Calculations on TiNiPd2 (P4/mmm) with LDA (remark: doubtful: it includes the strain energy of another functional's geometry) yield a mixing enthalpy with respect to Pm-3m TiNi3 and Pm-3m TiPd3 of 31.92 meV atom⁻¹.